Computed values

With r2SCAN-D4//ωB97X-D3(BJ), we obtain for the gas-phase dissociation IrH(CO)4 → IrH(CO)3 + CO (remark: not checked against measurements) a 0 K bond dissociation energy of 1.42 eV. Calculations on the transition state for gas-phase ligand exchange between BBr3 and AlCl3 to give BBr2Cl and AlBrCl2 (spin multiplicity 1, reaction step 1/2) with ωB97X-D3(BJ) yield an Al–Br separation for the bond created by the reaction of 2.51 angstrom and a Mayer bond order of the Al–Br bond formed in the reaction of 0.56. With r2SCAN on r2SCAN+rVV10 geometries, we obtain for a C atom (bonded to H, C and N, and to Si of the surface) of intact adsorbed pyridine on bare, unpassivated (001) surface of the C54 polymorph of TiSi<sub>2</sub> (0.64 nm⁻² coverage) (remark: the thin slab distorts; the surface is metastable, as it has a lower form) a Bader atomic charge q(C) in the electronic ground state of -0.23 e, a Bader atomic charge q(C) in the core-hole final state, hole charge counted of -0.97 e and a core-hole-induced increase in the adsorbate's Bader electron count (overestimates CT) of 0.68. Calculations on H<sub>i</sub> in diamond-cubic germanium (space group Fd-3m, no. 227) (q = +1, defect density 1×10²⁰ cm⁻³, without phonon-carrier scattering) with PBEsol (partly with r2SCAN force constants) + T-matrix and Boltzmann transport (remark: the same calculation in r2SCAN missed its lab check on dopants that give free carriers; the host's gap nearly or wholly closes in this functional; rough, as an atom is too loosely held to be harmonic) yield a LTC at 300 K with the defect modelled as massless and altering only the interatomic force constants of 42.5 W/mK. Calculations on surface-bound SiH<sub>3</sub>SiH<sub>2</sub> on silicon-terminated NbSi<sub>2</sub>(10-12) with rev-vdW-DF2 (remark: some starts fell apart, so it may be short-lived) yield a shortest bond between an Si atom of the adsorbate and an Si atom of the surface of 2.31 angstrom, a d(Si_ads–Nb_surf), shortest of 2.61 angstrom, a d(H_ads–Nb_surf), shortest of 1.90 angstrom, a longest Si–H bond in the adsorbed species of 1.74 angstrom and an intramolecular Si–Si bond length of the adsorbed species of 2.56 angstrom. Calculations on the reaction GeH4(g) → GeH3* + H* (dissociative adsorption) at two neighbouring rebonded atoms at a step's foot (bare Si and bare Si) on otherwise hydrogen-terminated Si(001) 2x1 surface with rebonded SB-type steps (cell cross-section 4.73 nm² parallel to the surface) with transition-state theory on RPBE//r2SCAN+rVV10 (remark: r2SCAN+rVV10 missed its lab check on barriers) yield a log10 r (r in s⁻¹ per free site), from the gas phase at 1 Torr and 400 °C of 1.2, a log10 r (r in s⁻¹ per free site), from the gas phase at 1 Torr and 600 °C of 1.6, a log10 r (r in s⁻¹ per free site), from the gas phase at 1 Torr and 800 °C of 1.9 and a log10 r (r in s⁻¹ per free site), from the gas phase at 1 Torr and 1000 °C of 2.2. With r2SCAN meta-GGA, we obtain for an O atom (bonded to 3 In; 2.66 Å from the defect) at an O vacancy (charge 0; the missing O was bonded to 2 In and 1 Ga; nearest metals Ga at 1.6 Å, In at 2.0 Å, In at 2.6 Å, In at 2.9 Å and In at 3.7 Å) in amorphous indium gallium oxide with an atomic In:Ga ratio of 3:1 (remark: not checked against measurements; a learned potential made the glass; with the core hole its sign may differ) an initial-state oxygen 1s core-electron binding energy minus its mean value in the film without defects of 0.10 eV and an initial-state contribution to the O 1s binding energy shift, referenced to the same atom with no defect present of 0.12 eV. Calculations on one additional Cu atom in an amorphous SiOₓ network with x = 1.5 (net charge +1, Fermi energy at midgap, cell average over ground-state sites) with DD-PBE0 on r2SCAN geometries (remark: not checked against measurements; the glass is a bond-switching model; the glass settled further in some cells) yield an incorporation energy relative to an isolated Cu atom of -0.77 eV. With HSE06 hybrid DFT, we obtain for O-site F in amorphous In-Zn mixed oxide ([In]:[Zn] = 5:1) (in place of an O atom that had two Zn neighbors at 1.86 and 1.98 Å and one In neighbor at 2.04 Å) (remark: a learned potential made the glass; not checked against measurements; one site in one model; the ion has left its site, so it's more like an interstitial near a neutral vacancy; includes a lasting rearrangement of the glass) a (+1/-1) charge transition level below the CBM of -0.73 eV. With GGA-PBEsol, we obtain for the 71° mixed dislocation with Burgers vector 1/2⟨111⟩ in wolfram (W) (space group Im-3m, no. 229) (b = 1/2⟨111⟩, line direction ⟨111⟩, slip plane (110), periodic dislocation dipole, core separation 22 Å) (remark: not checked against measurements) a minimum relative change in atomic Voronoi volume at the dislocation core, relative to bulk of -5.0 %, a maximum Voronoi volumetric strain of an atom in the core, relative to bulk of 13.2 % and a 25%-to-75% width of the edge component of the disregistry of 5.2 angstrom. Calculations on *WOI → *WI + *O on t-WSi<sub>2</sub>(112) (tetragonal phase, Si-terminated) with harmonic transition-state theory on r2SCAN+rVV10//rev-vdW-DF2 (remark: the same calculation in rev-vdW-DF2 missed its lab check on barriers; the saddle has no imaginary mode on a rigid slab; the barrier may be too low, as DFT didn't follow the whole path) yield a log₁₀ of the forward rate constant k<sub>f</sub> (s⁻¹) at 200 °C of -1.0, a log₁₀ of the forward rate constant k<sub>f</sub> (s⁻¹) at 300 °C of 1.3 and a log₁₀ of the forward rate constant k<sub>f</sub> (s⁻¹) at 400 °C of 3.0. With GGA-PBEsol, we obtain for a single Al adatom at a B step (with a triangular microfacet) of Cu(111) (remark: the same calculation in r2SCAN+rVV10 missed its lab check on metal adatoms; the adatom is metastable, as it's lower once it enters or rearranges the surface) an adatom binding energy at the foot of the step, relative to the free atom (negative if bound) of -4.341 eV. Calculations on the reaction MoCp2H2 → MoH(C5H5)2* + H* (MoCp2H2 = bis(cyclopentadienyl)dihydridomolybdenum) on amorphous TiO2 with 4.1 OH per nm² (1.46 nm² cell, gas at 10 Pa) with transition-state theory on rev-vdW-DF2//r2SCAN+rVV10 (remark: this method missed its lab check on sticking probabilities; one patch of a glass that a learned potential made; with estimated vibrations) yield a common logarithm of the forward reaction rate coefficient (per second, from the adsorbed state) at 250 °C of -3.5. With ωB97M-V//ωB97X-D3(BJ), we obtain for the gas-phase dissociation Ga(OMe)2⁻ → Ga(OMe) + OCH3⁻ (remark: not checked against measurements) a dissociation energy D_0 of 2.18 eV. Calculations on an unsupported (111) film with a thickness of 2.3 nm, made of aluminium (Al) (space group Fm-3m, no. 225) (10 monolayers, 300 K, transport along [10-1]) with r2SCAN meta-GGA (remark: not checked against measurements) yield a width-normalized ballistic conductance at ΔE<sub>F</sub> = -0.2 eV of 34.2 G₀/nm, a width-normalized ballistic conductance at ΔE<sub>F</sub> = -0.1 eV of 35.1 G₀/nm, a width-normalized ballistic conductance at ΔE<sub>F</sub> = +0.1 eV of 34.7 G₀/nm and a width-normalized ballistic conductance at ΔE<sub>F</sub> = +0.2 eV of 35.5 G₀/nm. With optB88-vdW//rev-vdW-DF2, we obtain for the reaction Hf(cyclo[CCHCHCHCH])* → Hf* + cyclo[CCHCHCHCH]* on Si-terminated HfSi(210) (axes b < c < a) (remark: the same calculation in rev-vdW-DF2 missed its lab check) an E<sub>a</sub> from the adsorbed reactant of 2.61 eV. With RPBE//r2SCAN+rVV10, we obtain for rearranged clean β-Ga<sub>2</sub>O<sub>3</sub>(010) + 0.7 adsorbed HBr per nm² (simulation cell with a 1.37 nm² cross-section parallel to the surface) a surface-modification-induced change in vacuum level relative to the electrostatic potential at the slab center of -0.27 eV. With CCSD(T) with measured sublimation enthalpies, we obtain for the reaction Ir(C2H4)2(acac)(g) + 3/2 N2H4(g) → Ir(s) + 2 C2H4(g) + 3 HCN(g) + 2 CO(g) + 5 H2(g) (acac: acetylacetonate) a change in enthalpy on reaction, ΔH, at 298 K of 3.93 eV. With LDA on r2SCAN+rVV10 geometries, we obtain for a proton bound to O at the 180° domain wall on (11-20) in R3c LiNbO3 (the Y wall, charge +1, defect at (0.25, 0.625, 0.875) of the non-polar parent's rhombohedral cell, one defect per 82 Å² of wall) (remark: not checked against measurements) a domain-wall motion barrier without the defect, for the same wall area of 0.141 eV. Calculations on Si–O bond cleavage in Si(OSiH<sub>3</sub>)<sub>2</sub>(OCH<sub>3</sub>)-OSiH<sub>3</sub> (a cluster model of SiO<sub>2</sub>) by HF in aqueous solution (3 added explicit waters, c(etchant) = 1 mol/L, along the associative path) with ωB97M-V/SMD//B3LYP-D4 (remark: this method missed its lab check; the change with temperature is unreliable) yield a Gibbs energy of activation at 80 °C taken as the largest increase from the reactants or any preceding minimum of 76.8 kJ mol⁻¹ and a log10 of the reaction rate per bond in 1/s from the Eyring equation at 80 °C with 1 M etchant of 1.5. Calculations on the B<sub>Ga</sub>–Va<sub>Ga</sub> center in wurtzite gallium mononitride (space group P6<sub>3</sub>mc, no. 186) (total magnetic moment 2 μB for q = -1 and 1 μB for q = -2) with r2SCAN + one-dimensional multiphonon theory with HSE06 coupling (remark: from an extrapolated curve; other routes probably dominate; such values missed their lab check badly, and real capture can be far faster) yield a hole capture cross-section σ<sub>p</sub> at 300 K via direct multiphonon emission, defect charge q = -2 before capture of 1.9e-19 cm². Calculations on Sn<sub>2</sub>Zn<sub>2</sub>Ba (space group P4/nmm, no. 129) (r2SCAN-relaxed structure) with PBEsol + Boltzmann transport with a constant mean free path (remark: the same calculation in r2SCAN missed its lab check; may not be converged; so anisotropic that a polycrystal's value can lie far from the mean) yield a weak-field ordinary Hall coefficient at 295 K with the magnetic field along the a axis of 9.54 ×10⁻¹⁰ m³/C, an initial slope dρ_H/dB of the ordinary Hall resistivity at 295 K for B ∥ c (negative if electron-like) of 2.65 ×10⁻¹⁰ m³/C and a low-field ordinary Hall constant at 295 K, averaged over field directions (positive if hole-like) of 7.24 ×10⁻¹⁰ m³/C. With r2SCAN+rVV10, we obtain for wurtzite GaN with 8.33% Zn and 8.33% Hf on the cation sublattice (film orientation (0001), 0% biaxial strain, Ga<sub>40</sub>Zn<sub>4</sub>Hf<sub>4</sub>N<sub>48</sub> simulation cell, one quasi-random structure) (remark: not checked against measurements) an a-axis lattice parameter of 3.220 angstrom and a c-axis lattice constant of 5.191 angstrom. Calculations on Ruddlesden-Popper Sr4Ti3O10 ((001) film at -2% biaxial strain, space group Cmce, the ideal Ruddlesden-Popper cell's axes a ≤ b, single domain at 0 K and fixed strain) with r2SCAN+rVV10 with PBEsol's Born charges and ε∞ (remark: this method missed its lab check) yield a large-signal out-of-plane permittivity over ±1 MV/cm of 50.7, an electric-field-induced polarisation normal to the film plane at 1 MV/cm of 4.40 μC cm⁻² and an electrostatic energy density stored at 1 MV/cm along the film normal of 2.19 J/cm³. With harmonic transition-state theory on RPBE//rev-vdW-DF2, we obtain for splitting of CHCHO* into co-products HCO* and CH* on the (10-11) face of ruthenium a log₁₀ of the forward rate constant k<sub>f</sub> (s⁻¹) at 200 °C of 7.5, a log₁₀ of the forward rate constant k<sub>f</sub> (s⁻¹) at 300 °C of 8.6, a log₁₀ of the forward rate constant k<sub>f</sub> (s⁻¹) at 400 °C of 9.3 and a log10 of the reverse rate coefficient in s⁻¹ per surface site at 300 °C, for unit coverages of the reacting species of 0.6. Calculations on an O atom (neighbours In at 2.15 Å (which has 6 O), In at 2.19 Å (6 O), In at 2.25 Å (6 O), In at 2.27 Å (6 O)) in amorphous multicomponent oxide with In, Ga and Zn cations in a mole ratio of 2:1:1 (defect-free, melt-quenched sample 3, broadened by 1 eV, energy scale aligned to the experimental peak of ZnO) with r2SCAN with half a core hole (remark: not checked against measurements; a learned potential made the glass) yield an oxygen K-edge photoabsorption cross section at peak 1 of 3 of 1.20 Mb, a X-ray absorption cross-section σ at the 2nd of 3 O K-edge peaks of 0.98 Mb and a maximum cross-section of the 3rd of 3 peaks in the O K-edge absorption spectrum of 0.41 Mb. With r2SCAN meta-GGA, we obtain for the C<sub>i</sub>–O<sub>i</sub> center in 4H-carborundum (space group P6<sub>3</sub>mc, no. 186) (4H polytype, charge 0, C1 symmetry, local vibrational mode: the 2nd highest of 6) a ¹²C→¹³C isotope shift of the harmonic frequency for the defect's C atom of -9.0 cm⁻¹, a change in harmonic vibrational frequency upon ¹⁸O labeling of the ¹⁶O atom of the defect of -8.8 cm⁻¹ and a harmonic wavenumber shift on replacing ¹²C with ¹³C at a neighboring site 1.48 Å from the defect O atom of -16.2 cm⁻¹. With ωB97X-D3(BJ), we obtain for the gas-phase insertion reaction of SiF<sub>2</sub> with GaF<sub>3</sub> giving Ga(SiF<sub>3</sub>)F<sub>2</sub> a Hirshfeld charge at the Ga center of the product of 0.61 e and a Hirshfeld charge at the Si center of the product of 0.51 e. With PBE0-D3(BJ), we obtain for gaseous RhI (remark: spin-orbit coupling is treated only roughly) a distance from the central Rh to the ligand I atom of 2.549 angstrom, an IAO atomic charge at the Rh centre of 0.44 e and a QTAIM charge on the central Rh of 0.39 e. With r2SCAN meta-GGA, we obtain for a Ga atom (bonded to 5 O at 1.84 to 2.15 Å) in amorphous multicomponent oxide with In, Ga and Zn cations in a mole ratio of 1:4:1 (no defects, quench #2) (remark: such values missed their lab check; a learned potential made the glass) a nuclear quadrupole coupling constant C_Q of ⁷¹Ga of -19.9 MHz and a quadrupole asymmetry parameter η of 0.63. With optB88-vdW//rev-vdW-DF2, we obtain for the reaction CH<sub>3</sub>CH(CH<sub>3</sub>)OH(a) → CH<sub>3</sub>CH(CH<sub>3</sub>)O(a) + H(a) on Al-terminated γ-TiAl(110) (remark: the same calculation in rev-vdW-DF2 missed its lab check) an E<sub>a</sub> from the adsorbed reactant of 0.38 eV and an E<sub>TS</sub> − E(gas-phase reactant) of -0.53 eV. Calculations on the reaction O-H* + CoCp(CO)2 → O-Co(CO)2* + CpH (CoCp(CO)2 = dicarbonyl(cyclopentadienyl)cobalt) on model native oxide of Cu: Cu<sub>2</sub>O(100), bridging OH coverage 5.6 per nm² (cell footprint 1.43 nm²) with HSE06-D3(BJ)//r2SCAN+rVV10 (remark: not checked against measurements; a structure isn't fully relaxed) yield a ΔE, separated reactants → separated products of 1.27 eV and a desorption energy E<sub>des</sub> of the gas-phase product of 0.56 eV.